Simulation summary

| compound | system | method | remark | ⁶⁷Zn quadrupolar coupling constant C_Q [MHz] |
|---|---|---|---|---|
| amorphous In-Ga-Zn oxide (In:Ga:Zn = 2:1:3) | Zn atom (bonded to 4 O; 3.78 Å from the defect) at interstitial H (charge -1; as a hydroxyl; nearest metals Zn at 2.1 Å, Zn at 2.3 Å, Zn at 2.4 Å, In at 2.5 Å and In at 2.7 Å) | LAK on r2SCAN geometries | such values missed their lab check; a learned potential made the glass; the structure isn't a minimum in HSE06; metals trap two of the electrons, and in HSE06 such forms are almost never as stable as charge +1; includes a lasting rearrangement of the glass | 22.2 |